## α-quartz SiO2(0001) with 9.7 F per nm², O atom (bonded to H and C, and to Si of the surface; donating an H bond to F) of intact adsorbed MeOH, surface concentration Γ = 0.70 nm⁻²
HSE06 ΔSCF on r²SCAN+rVV10 geometries results
remark: its lab check passed, but had no case like this
binding energy Eb of the oxygen 1s level with respect to the vacuum level of the surface without adsorbates (calibrated to one measured line): 540.26 eV
binding energy offset of the oxygen 1s photoemission peak from the substrate's own peak: 1.26 eV

## amorphous HfO2 with a surface OH density of 6.7 nm⁻², surface O atom (bonded to H and Hf, and to C of the adsorbate; 0.8 Å above the adsorbate-free surface's top heavy atom) beside intact adsorbed HCHO, surface concentration Γ = 0.84 nm⁻²
PBEsol ΔSCF on r²SCAN+rVV10 geometries results
remark: its lab check passed, but had no case like this; one small patch, and a learned potential made the glass; at best metastable, as a reacted form is lower; a bond of the surface opens
binding energy Eb of the oxygen 1s level with respect to the vacuum level of the surface without adsorbates (calibrated to one measured line): 538.41 eV
binding energy offset of the oxygen 1s photoemission peak from the substrate's own peak: 3.90 eV